Simulation summary

HSE06 hybrid DFT predicts that F on Ge's site in zinc-blende GeSi in F-43m has a most positive stable charge state of 1 e and a lowest stable charge state of -1 e.
r2SCAN meta-GGA gives one impact of a neutral 35 eV Ar atom on bare Si(100), with buckled dimers (p(2×2)) (incident along the normal, aimed at a point 0.1 Å from the highest Si atom, on a line that passes 0.10 Å from Si at the top and 1.82 Å from Si 1.4 Å below the top, slab at 0 K, at the moment of the greatest force on the projectile) (remark: not checked against measurements; one trajectory, not a mean) a potential energy referenced to the undisturbed surface and a distant projectile of 13.77 eV.
r²SCAN + harmonic transition-state theory predicts that an undercoordinated Si atom with three O neighbours near the interface of 4H-SiC/SiO2 on the polar faces of the 4H-SiC (4.6 Å into the amorphous SiO2 from interface 1, the Si face, (0001), of 4H-SiC against SiO2, total charge +1, reaction: Si-H + H on an anion → bare Si + H2) (remark: one path at one site in one model; the bonds that change differ from those named; only H's modes are counted; no tunnelling; the same calculation in HSE06 missed its lab check) has a forward kinetic isotope effect, kH/kD, at 125 °C of 3.9, a forward kinetic isotope effect, kH/kD, at 400 °C of 2.3, a hydrogen/deuterium rate ratio of the back reaction at 125 °C of 1.5 and a hydrogen/deuterium rate ratio of the back reaction at 400 °C of 1.7.
r2SCAN meta-GGA gives an O atom (bonded to 1 In, 1 Ga and 1 Zn; 3.26 Å from the defect) at an O vacancy holding one H (charge +1; as H on metal; the missing O was bonded to 1 In and 2 Zn; nearest metals Zn at 1.8 Å, Zn at 1.9 Å, In at 2.8 Å, Zn at 2.8 Å and Zn at 3.3 Å) in amorphous In-Ga-Zn oxide (In:Ga:Zn = 1:1:2) (remark: such values missed their lab check; a learned potential made the glass; the sign means little, as η is near 1) a ¹⁷O quadrupole coupling C_Q (eQV_zz/h) of 3.22 MHz and an EFG tensor asymmetry of 1.
r²SCAN on HSE06 geometries gives P on O's site in InGaZnO4 in P2/m (Ga and Zn ordered in rows, charge 0, spin 1/2, on the O site with 2 Ga and 2 Zn at a mean 2.03 Å, about Cs symmetry, nucleus: O with 2 Ga at 1.86 to 1.87 Å and 1 Zn at 2.04 Å, 2.96 Å from the atom with the most spin) (remark: this charge is never the stable one) a CQ(¹⁷O) of 6.40 MHz and a net spin within the atom's Voronoi cell of 0.041 electrons.
optB88-vdW//rev-vdW-DF2 gives the reaction Al(CH3)2* → Al(CH3)* + CH3* on Al/Ni-terminated NiAl(110) precovered with 6.4 CH per nm² (0.94 nm² of surface per periodic cell) (remark: this method puts whole depositions too far uphill; the layer rearranges into a lower form than its reference; the layer has a lower arrangement that the search missed) a reaction energy with each species adsorbed separately of 0.36 eV.
RPBE//rev-vdW-DF2 predicts that Ta((CH3)3CN)/Al3Ta(110) (Al-terminated) (remark: the same calculation in rev-vdW-DF2 missed its lab check) has a formation energy referenced to solid Ta and gas-phase CH4, NH3 and H2 of 4.32 eV.
r²SCAN ΔSCF on HSE06 geometries gives a Si atom (bonded to 4 O at 1.61 to 1.64 Å; 2.9 Å into the amorphous SiO2 from the Si/SiO2 interface at the channel's upper face) in a stack of Hf0.5Zr0.5O2/SiO2/Si(001) (remark: atoms' shifts narrowly missed their lab check; one small model of the interface; the frozen core made Si's shifts 12% too large in test molecules; includes this model's interface dipole) a Si 2p core-level shift with respect to the mean binding energy in the silicon interior of 4.06 eV.
r2SCAN meta-GGA gives an O atom (bonded to 3 Ga; 3.09 Å from the defect) (the lower in coupling of 2 such) at an O vacancy (charge +2; the missing O was bonded to 3 Ga; nearest metals Ga at 2.6 Å, Ga at 2.8 Å, Ga at 2.8 Å, Ga at 3.0 Å and Ga at 3.2 Å) in Ga2O3 in the amorphous state (remark: such values missed their lab check; a learned potential made the glass) a ¹⁷O quadrupole coupling C_Q (eQV_zz/h) of 6.52 MHz and an EFG tensor asymmetry of 0.30.
r²SCAN + a Boltzmann size-effect model gives Ni3Sn in Pmmn ((010) top surface, current in that plane and perpendicular to [100], single crystal with fully diffuse surfaces, with the a axis shorter than b) (remark: not checked against measurements; its bulk resistivity comes from a calculation that missed its lab check) a ρ(295 K) of a square wire, w = h = 5 nm of 28.8 micro-ohm cm, a ρ(295 K) of a square wire, w = h = 10 nm of 17.8 micro-ohm cm and a ρ(295 K) of a square wire, w = h = 20 nm of 12.3 micro-ohm cm.
rev-vdW-DF2//r²SCAN+rVV10 gives tricarbonyl(trimethylenemethane)ruthenium adsorbed on a full inhibitor layer of butanoic acid (bound by nPrCOOH + OH* → C4H7O2* + H2O; 0.7 per nm²) on methylated amorphous SiO2 (a model of SiOCH), with 2.8 Si-CH3 and 1.4 OH per nm² (1.45 nm² cell) (remark: not checked against measurements; one patch of a glass that a learned potential made; the slab may have a lower form) a molecular adsorption energy, E(surface + molecule) − E(surface) − E(molecule) of -0.48 eV.
r²SCAN on HSE06 geometries gives the V_O-V_Al associate in theta-Al2O3 (charge +2, spin 3/2, on the Al site with 4 O at a mean 1.77 Å and the O site with 3 Al at a mean 1.83 Å, about Cs symmetry, nucleus: Al with 6 O at 1.85 to 1.93 Å, part of the defect, 3.52 Å from the atom with the most spin) (remark: the ground state is unsure) a ²⁷Al CQ of -6.47 MHz and a net spin within the atom's Voronoi cell of -0.017 electrons.
HSE06 hybrid DFT gives V_Ga decorated with H near the a-SiO2/a-InGaZnO4 interface (d_int = 2.6 Å (in a-InGaZnO4, from interface #1)) (remark: one site in one model; this method missed its lab check) an A_iso(17O) of the atom with the highest spin population, q = +1 of -53.1 MHz.
rev-vdW-DF2 predicts that the ruthenium (10-15) surface with adsorbed NH2 (1.35 nm² of surface per periodic cell) (remark: at best metastable in rev-vdW-DF2; a forced packing, past saturation) has a work function at a coverage of 17.7 per nm² of 3.30 eV and a Bader net charge per adsorbed species (mean) at 17.7/nm² of -0.36 e.
one-shot HSE06 on r²SCAN+rVV10 orbitals and geometries predicts that a free-standing (111) film of 5 cation layers cut from polar orthorhombic (Pca21) Hf0.5Zr0.5O2 (polar axis c, Hf and Zr in alternate planes, with 4 HF taken up on each face per 45 Å² cell) (remark: not checked against measurements; includes the effect of the field from its faces' net charge) has a surface excess energy per unit area relative to the parent crystal and gaseous HF at 0 K, averaged over both sides of -0.761 J/m^2, an E_form from bulk monoclinic P21/c and free molecular HF at 0 K of -149.5 meV per cation and a mean HF uptake energy per molecule, relative to the adsorbate-free film (negative if downhill) of -1.456 eV.
optB88-vdW//r²SCAN+rVV10 predicts that the reaction [C2H3O2]* + Mo(MeCp)(CO)2(NO) → [C2H3O2]Mo(MeCp)(CO)(NO)* + CO (Mo(MeCp)(CO)2(NO) = dicarbonyl(methylcyclopentadienyl)(nitrosyl)molybdenum) at a full inhibitor layer of acetic acid (bound by AcOH → C2H3O2* + ½ H2; 5.6 per nm²) on clean TiN(100) (cell footprint 1.78 nm²) (remark: not checked against measurements; other bonds change too) has a reaction energy before product desorption, relative to the separated reactants of 1.34 eV and a reaction energy to the fully separated products, referenced to the separated reactants of 1.54 eV.
r2SCAN meta-GGA predicts that interstitial H near the interface of Si3N4 with GaN of either polarity (5.4 Å into the GaN from interface 2, the N face, (000-1), of GaN against Si3N4, bonded to 1 Ga + 1 N at charge +1, bonded to 3 Ga at charge -1) (remark: one site in one model; one charge is only metastable; the H stays a proton, with its electrons on the stack's own atoms; the same calculation in HSE06 missed its lab check) has a thermodynamic charge-state transition energy (+1/0) from the valence band top of GaN of 2.92 eV.
r²SCAN+rVV10 predicts that the MoS2 monolayer after replacement of 5.7 S/nm² with 2 O per S (simulation cell with a 1.40 nm² cross-section parallel to the surface) (remark: a rebuilt layer, which a real surface needn't reach; from a provisional projection) has an O-Mo ICOHP (avg.), added O attached to 3 Mo of -3.76 eV and a mean ICOBI per O–Mo bond, added O with 3 Mo neighbors of 0.57.
PBE0-D3(BJ)/SMD//B3LYP-D4 gives Si–Si cleavage in SiH3-SiH3 (Si cluster model, etching species: NH3, solvent: water) (adduct-free direct pathway, 1 M etchant, 3 added explicit waters) (remark: this method missed its lab check; the change with temperature is unreliable) a base-10 logarithm of the per-bond Eyring rate in s⁻¹ at 80 °C and an etchant concentration of 1 mol L⁻¹ of -9.6.
r²SCAN-D4//ωB97X-D3(BJ) gives the gas-phase dissociation SeMe(SH) → SeMe + SH (remark: not checked against measurements) a bond dissociation energy at 0 K of 2.38 eV.
r²SCAN with HSE06 band edges predicts that H_i in GaAl7N8 in Cm, monoclinic (alloy with an ordered atomic arrangement) (remark: a lower state may be missing) has a most positive stable charge state of 1 e and a lowest stable charge state of -1 e.
HSE06 on r²SCAN geometries gives C in Fd-3m, cubic (sheared along [110] on (001), cell otherwise free to relax) (remark: the same calculation in r2SCAN missed its lab check; in r2SCAN an instability sets in before the peak) a theoretical shear strength estimated at the r2SCAN peak-stress strain of 102.8 GPa.
B2GP-PLYP-D3(BJ)//ωB97X-D3(BJ) gives gaseous ZrF4(OMe2) (name: (dimethyl ether)tetrafluorozirconium) (remark: not checked against measurements; the ion is at best metastable) a vertical photodetachment energy of the anion of 1.02 eV.
CCSD(T)//ωB97X-D3(BJ) predicts that the gas-phase dissociative electron attachment e⁻ + OsO2Cl → OsO2 + Cl⁻ (remark: not checked against measurements; some of this molecule's thresholds have a large triples correction) has a thermodynamic energy threshold E_thr at 0 K of 0.53 eV.
HISS gives interstitial Fe in beta-Si3N4 in P63/m (net spin 3 μB at charge +1 and 2 μB at charge 0) (remark: such values missed their lab check) a spectral width of the emission at T = 0 K (h⁺ capture, initial q = 0) of 0.56 eV.
r²SCAN+rVV10 gives the etch step *NH + HBr(g) → Br (on 1 Al) + *NH-H (HBr splitting its H-Br bond; once the site has reacted with 1 HBr) on clean AlN(10-10) surface (computational cell spanning 0.93 nm² in the surface plane) a r(N–H) (newly formed bond, product) of 1.03 Å.
r²SCAN+rVV10 predicts that TiF4 adsorbate on the clean (111) surface of iridium (molecular adsorption, coverage 0.98 nm⁻²) has a net Bader charge of the adsorbate of -0.38 e and a Δφ upon adsorption of 0.61 eV.
CCSD(T)//ωB97X-D3(BJ) predicts that the vapor-phase elimination of atomic I from SnI2 to give SnI (remark: not checked against measurements) has a bond dissociation energy at 0 K of 2.56 eV.
HISS predicts that interstitial H in amorphous In-Ga-Zn oxide (In:Ga:Zn = 2:3:1) (174-atom sample no. 4, Fermi level at the conduction band minimum, against ½H2) (remark: a learned potential made the glass; not checked against measurements; includes a lasting rearrangement of the glass) has an E_form at the most stable site (OH beside 2 trapped e⁻, q = -1) of -0.24 eV.
r²SCAN+rVV10 with HSE06 band edges + a polaron self-interaction correction predicts that Ba_B in hexagonal BN (remark: such peaks were too low in GaN; this method missed its lab check on levels) has a photoluminescence peak energy for radiative recombination of a conduction-band electron with the defect in charge state 0 of 2.12 eV.
RPBE//rev-vdW-DF2 gives SiCl4 on the Ru/Si-terminated CsCl-type RuSi(110) surface (remark: the same calculation in rev-vdW-DF2 missed its lab check) an adsorption energy E_ads (negative = bound) of 0.40 eV and a formation energy referenced to gas-phase HCl, SiH4 and H2 of -2.35 eV.
HSE06 hybrid DFT gives monoclinic (P21/c) HfO2:Zr, 75% cation substitution, dopants in successive adjacent cation planes perpendicular to the polar phase's c direction (no applied stress or strain, modeled with a Zr24Hf8O64 cell) a smallest pseudocubic lattice constant of 5.144 Å, an intermediate edge length of the pseudocubic cell of 5.191 Å and a longest pseudocubic lattice constant of 5.318 Å.